r²SCAN+U predicts that Cu2 Nb1 Nd1 O8 Sr2 (I4/mcm) has a net magnetic moment excluding 4f moments of 0.00 μB per formula unit.
r²SCAN+rVV10 gives the potassium holmium uranium sulfide K3Ho3US8 (R-3m) a net magnetic moment excluding 4f moments of 0.00 μB per formula unit.